| compound | space group | method | volume [Å3/atom] |
|---|---|---|---|
| tetragonal RhPt6Zn | P4/mmm | r²SCAN | 14.9 |